2D heterojunction of monolayer MoS<sub>2</sub> and polar α-In<sub>2</sub>Se<sub>3</sub>-structured monolayer Ga<sub>2</sub>S<sub>3</sub>, 2×2 on √3×√3 R30°, polar layer lattice-matched by strain and polarized away from MoS<sub>2</sub>, contact on its octahedral side; optB86b-vdW (remark: not checked against measurements); calculated band gap 0.78 eV
monoclinic HfO2 [P21/c], F on O's site next to interstitial F, charge -1, spin 1/2, on the O site with 3 Hf at a mean 2.08 Å, about C1 symmetry, nucleus: O with 4 Hf at 2.13 to 2.23 Å, 2.23 Å from the atom with the most spin; HSE06; principal ¹⁷O hyperfine value (smallest in size) 0.26 MHz; principal ¹⁷O hyperfine value (middle in size) -0.47 MHz; principal ¹⁷O hyperfine value (largest in size) -12.6 MHz; core-polarization part of the isotropic ¹⁷O hyperfine coupling 2.39 MHz